Computed values

Task: estimate the r²SCAN-D4/SMD//B3LYP-D4 result for the oxidative attack of aqueous HO2⁻ on the Ge–Si bond of the GeH(OH)2–SiH3 cluster model of SiGe (multistep oxidation in 1 M etchant with 3 extra explicit solvent waters) (remark: this method missed its lab check).
Answer: Gibbs energy change ΔG for forming the prereaction complex from the separated reactants at 25 °C 2.6 kJ mol⁻¹, Gibbs free energy change at 25 °C from the separated reactants to transition state 1 (Si-O bond-forming step) 15.2 kJ mol⁻¹, ΔG (separated reactants → intermediate, bond uncleaved, T = 25 °C) -0.4 kJ mol⁻¹, Gibbs energy of the second transition state relative to the separated reactants (Ge-O forms, Ge-Si breaks and O-O breaks, 25 °C) -7.0 kJ/mol and free energy of the product complex with respect to the isolated reactants at 25 °C -465.2 kJ mol⁻¹

Q: What does ωB97M-V//r²SCAN+rVV10 give for trimethylgallium adsorbed on amorphous HfO2 with 6.7 OH per nm² (1.19 nm² cell) (remark: not checked against measurements; one patch of a glass that a learned potential made)?
A: The E_ads of the molecule (negative = bound) is -1.13 eV.